* TlCu(BF4)F2 (P21/m): DFT (r2SCAN) largest atomic magnetic moment 0.76 μ_B, magnetisation μ0M 0.00 T, energy gain of the FM state over the most stable alternative spin configuration -1 meV per magnetic atom
* cubic Ni4Co3Fe9 (Pm-3m): DFT (r2SCAN) V/N 11.5 A^3/atom